DFT results

| formula | space group | system | method | remark | result |
|---|---|---|---|---|---|
| MoNCl3 | P-1 | - | hybrid DFT (HSE06) | - | theoretical E_gap 2.69 eV |
| RhTeBr | P21/m, No. 11 | - | rVV10 | without LO-TO splitting | highest phonon wavenumber at q = 0 (without LO–TO splitting) 214 cm⁻¹ |
| Ba2LaTaO6 | R-3, No. 148 | substitutional Hf on the Ba site, 12.5% Hf | DFT-PBEsol | - | theoretical largest E_g near the Fermi energy 3.315 eV; theoretical gap between the highest occupied and lowest unoccupied levels 0.252 eV |
| Hf3Co2NiSi3 (11-20) surface | P3m1, No. 156 | 5.9 Å film | hybrid DFT (HSE06) | doubtful: it includes the strain energy of another functional's geometry | surface energy per unit area 1.98 J/m² |
| ordered WS1.5Se0.5 | P21/m, No. 11 | substitutional N on the S site (site 2 of 3), 16.7% N | rev-vdW-DF2 | - | theoretical gap between the highest occupied and lowest unoccupied levels 0.000 eV |
| AuO (001) surface | C2/c, No. 15 | 10.2 Å film | DFT (r2SCAN) | - | average nearest-neighbour interatomic distance 1.984 Å; geometric slab thickness excluding atomic radii 8.959 Å; shortest nearest-neighbor distance 1.949 Å |
| stannite Cu2CdSiTe4 | I-42m | Rh substituting for Cu, 1 in 8 | DFT (r2SCAN) | - | lattice parameter a 6.161 Å; lattice constant c 11.83 Å; average distance from the dopant site to its 4 nearest neighbors 2.584 Å; lattice volume change on a per-atom basis 0.247 % |
| EuZn | P4/mmm, No. 123 | neutral vacancy on the Eu sublattice, 32-atom cell | DFT (r2SCAN) | - | average DOS within approximately ±0.4 eV of the Fermi level 2.008 states/eV per atom; spin polarization around the Fermi energy 1.95 %; total magnetic moment per cell 6.993 μB; maximum local spin moment 6.923 μB |
| Pd2Si | P4/nmm | neutral Pd vacancy (9-fold site), 24-atom cell | DFT-PBEsol | - | average DOS within approximately ±0.4 eV of the Fermi level 0.214 states/eV per atom |
| Rb2MoO2S2 (001) surface | C2/c, No. 15 | 4.2 Å film | hybrid DFT (HSE06) | - | theoretical direct band gap 3.596 eV |
| CdHg2S3 | Imm2 | - | MS-B86bl | - | theoretical direct band gap 0.227 eV |
| Fe2MoMn | Immm, No. 71 | - | PBEsol+DMFT | - | largest lasting magnetic moment of any d shell in the paramagnetic regime 3.133 μB; instantaneous d-shell moment (maximum over sites) 3.392 μB |
| MgZn3S2Te2 | P3m1, No. 156 | neutral vacancy on the Te sublattice (site 1 of 4), 48-atom cell | DD-RSH-CAM | - | theoretical largest E_g near the Fermi energy 1.274 eV; theoretical gap between the highest occupied and lowest unoccupied levels 1.274 eV |
| Pb6S2Se3Te | Pm, No. 6 | substitutional Ge on the Pb site (site 5 of 6), 1 in 12 | M06-SX | - | theoretical largest E_g near the Fermi energy 1.084 eV; theoretical gap between the highest occupied and lowest unoccupied levels 1.084 eV |
| Ir3Zn2Ga (010) surface | Cmmm, No. 65 | 6.4 Å film | DFT (LDA) | - | vacuum work function 5.22 eV |
| BiSb3Se6 | P21/m, No. 11 | - | DFT (r2SCAN) | - | formation energy -0.30 eV atom⁻¹ |
| ZrPt2Si2 | P4/nmm, No. 129 | neutral Zr interstitial, 40-atom cell, from the pure elements | MACE-MPA-0 (machine-learned potential) | doubtful | energy of formation 3.06 eV |
| Ag3BrI2 | Cm, No. 8 | neutral vacancy on the Br sublattice, 30-atom cell | DFT (r2SCAN) | - | average outward displacement of the defect's nearest neighbors -0.978 Å; maximum host-atom displacement Δr_max 1.223 Å |
| SiSSe | P21/c | sheet, 3 layers | vdW-DF-cx | - | valence band maximum below the vacuum level 6.25 eV |
| Hf2TiSnTe6S2 | P2/m, No. 10 | - | HSE06+D3(BJ) | - | theoretical E_gap 0.00 eV |
| ordered InP0.25As0.75 (100) surface | Pmn21, No. 31 | 10.7 Å film | HISS | - | EA 3.92 eV |
| Mg3Al2Pb10S15 | Cm, No. 8 | far pair | DFT (r2SCAN) | doubtful: it includes the strain energy of another functional's geometry | pair interaction energy (negative = attractive) -0.105 eV |
| MgAg14Al | Amm2 | neutral Ag vacancy (site 2 of 7), 32-atom cell, from the pure elements | DFT-PBEsol | - | energy of formation 0.98 eV |
| Cd2Zn2S3Se | R3m | Sb substituting for Cd (site 1 of 2), 1 in 8 | DFT-PBEsol | doubtful: the cell's symmetry or starting geometry may have kept it from a lower structure | substitutional energy 2.79 eV |